Computed values

- Ca2 Cu1 Ge3 Pt4 (P-4m2): r2SCAN calculated band gap 0.0 eV
- Fe1 Mo1 Nb1 O6 (P4_2nm): HSE06 calculated band gap 1.4 eV
- Ag2 Au1 La8 (C2/m): r2SCAN states at the Fermi level per eV per atom of its element (La 5d) 0.94, states at the Fermi level per eV per atom of its element (La 4f) 0.12, states at the Fermi level per eV per atom of its element (Ag 4d) 0.052, states at the Fermi level per eV per atom of its element (Au 5d) 0.091
- Y3GaSe2 (Immm): r2SCAN (remark: metallic, and in good metals electrons carry most of the heat) bulk over shear modulus 1.56, longitudinal sound speed 4.91 km/s, transverse sound speed 2.89 km/s, mean sound speed 3.20 km/s, Debye temperature 327 K, minimum lattice thermal conductivity 0.70 W/(m K)
- Br8 Ca2 Cd1 Sr1 (P2/m): r2SCAN+rVV10 electron density of states mass 0.55 m_e, effective density of conduction states at 300 K 1e+19 per cm³, distance to the next conduction band 1.45 eV, hole mass 4.8 m_e, hole density of states mass 5.8 m_e, effective density of valence states at 300 K 3.5e+20 per cm³
- La5 Te4 Zn1 (I4/m): r2SCAN+rVV10 shear modulus 28.3 GPa, Young's modulus 72.8 GPa, Poisson ratio 0.29, density 6.36 g/cm³, hydrostatic bulk modulus 57.0 GPa, universal anisotropy index 2.7
- La3NiWO6S3 (P63/m): r2SCAN net magnetic moment 0.1 μB per atom
- Ag1 F6 Mg1 Ni1 (C2/c): r2SCAN+U elastic constant (C46) -7.7 GPa
- Ge1 Mn1 Zr1 (P4/nmm): r2SCAN formation energy -0.7 eV per atom
- FrK2Ag3Sb2 (R-3m): r2SCAN+rVV10 field gradient Vzz (Ag) -17.3 ×10²¹ V/m², field gradient's asymmetry (Ag) 0.07, field gradient Vzz (Sb) 6.28 ×10²¹ V/m², field gradient's asymmetry (Sb) 0.00, quadrupole coupling size (Sb) 82.5 MHz, highest NQR line (Sb) 24.8 MHz
- Ge2 Nb1 Sc2 Ta1 (P-4m2): r2SCAN quadrupole coupling size (Ta) 442 MHz, highest NQR line (Ta) 94.8 MHz, field gradient Vzz (Nb) 1.69 ×10²¹ V/m², field gradient's asymmetry (Nb) 0.00, quadrupole coupling size (Nb) 13.1 MHz, highest NQR line (Nb) 2.18 MHz
- Ag2 Mg1 Sc3 (P4/mmm): r2SCAN nearest neighbours (Sc–Ag) 2.92 Å, nearest neighbours (Sc–Mg) 3.13 Å
- Bi1 Cu1 O6 Te1 (Pc): r2SCAN calculated band gap with spin-orbit coupling 0.00 eV
- InGa6 (P4/nbm): r2SCAN resistivity times mean free path along worst axis 12.3 ×10⁻¹⁶ Ω m²
- RbCuTe (P-6m2): r2SCAN+rVV10 volume 30 Å³ per atom
- Au1 Ga1 Zr4 (P4/mcc): r2SCAN mean Bader charge (Zr) 0.82 e, mean Bader charge (Au) -1.69 e, mean Bader charge (Ga) -1.59 e
- Cs1 H1 Mo1 O9 P2 (P2_1/c): r2SCAN mean Bader basin volume (Cs) 37.8 Å³, mean Bader basin volume (Mo) 9.1 Å³, mean Bader basin volume (H) 1.2 Å³, mean Bader basin volume (P) 2.9 Å³, mean Bader basin volume (O) 17.1 Å³
- C4 K2 N4 Pd1 S4 (P2_1/c): r2SCAN electron mass (at 9° from [10−1]) 10 m_e, electron mass (at 29° from the normal to the bc plane) 22 m_e, electron mass (along b) 26 m_e
- La5 Rh1 S4 (I4/mmm): r2SCAN+rVV10 plasma frequency 3.37 eV, rms Fermi velocity 4.23 ×10⁵ m/s, resistivity times mean free path 20.5 ×10⁻¹⁶ Ω m², lowest plasma frequency 2.36 eV, highest plasma frequency 3.78 eV, resistivity times mean free path along best axis 16.8 ×10⁻¹⁶ Ω m²
- K1 Pa1 Rb2 S4 (P2/m): r2SCAN+rVV10 mean Bader charge (Rb) 0.81 e, mean Bader charge (K) 0.79 e, mean Bader charge (Pa) 2.35 e, mean Bader charge (S) -1.19 e
- In1 La2 Pt3 Zn4 (P-4m2): r2SCAN states at the Fermi level per eV per atom of its element (La 5d) 0.92, states at the Fermi level per eV per atom of its element (La 4f) 0.12, states at the Fermi level per eV per atom of its element (Pt 5d) 0.23, states at the Fermi level per eV per atom of its element (Zn 3d) 0.010, states at the Fermi level per eV per atom of its element (In 5s) 0.10, states at the Fermi level per eV per atom of its element (In 5p) 0.67
- Cr1 Ir1 O6 Y1 (P-31c): r2SCAN+U shifted to the HSE06 gap refractive index at long wavelengths 2.79, electronic permittivity 7.79, refractive index at 589 nm 0.53, birefringence at long wavelengths 0.326, birefringence at 589 nm 0.745, onset of direct absorption at 1 per μm 1.59 eV
- BaAuSb3 (P21/m): r2SCAN+rVV10 electrons per atom (filled shells, Sb 5p) 3.6, band centre from the Fermi level (filled shells, Sb 5p) -3.12 eV
- Au6 Y1 Zn6 (P6/mmm): r2SCAN absorption of a small sphere in water (400 to 700 nm) 15 μm²/μm³, absorption of a small sphere in water (700 to 1350 nm) 2.6 μm²/μm³
- C4H14Br4N2Pb (P-1): r2SCAN+rVV10 elastic constant (C45) 1.1 GPa, elastic constant (C46) -0.3 GPa, elastic constant (C56) -1.1 GPa
- Ba1 Br8 Pb1 Sr2 (Pmmm): r2SCAN shifted to the HSE06 gap + SOC refractive index at long wavelengths 1.94, electronic permittivity 3.76, refractive index at 589 nm 2.01, birefringence at long wavelengths 0.009, birefringence at 589 nm 0.011, Abbe number 18
- Mn3 O6 Ti1 (P1): HSE06 sizes of the largest moments within atomic spheres (Mn) 4.11 μB
- Cu1 S3 Sc1 Sr1 (P2_1/m): r2SCAN volume 21 Å³ per atom
- Al5 Hf1 Pd4 (P4/mmm): r2SCAN unscreened plasma energy of free electrons 5.54 eV, least unscreened plasma energy over polarisations 4.96 eV, lowest plasmon 17.99 eV, plasmonic quality −ε1/ε2 at 633 nm 0.49, sunlight absorbed by an opaque piece 35 %, daylight through a 10 nm film 38 %
- Ag1 Ba2 N1 Pt1 (P4/mmm): r2SCAN+rVV10 field gradient Vzz (N) -0.51 ×10²¹ V/m², field gradient's asymmetry (N) 0.00, quadrupole coupling size (N) 0.250 MHz, highest NQR line (N) 0.187 MHz
- Bi6WO12 (R-3): r2SCAN volume 16 Å³ per atom
- Na5Tb4Si4O16F (I-4): r2SCAN formation energy -3.2 eV per atom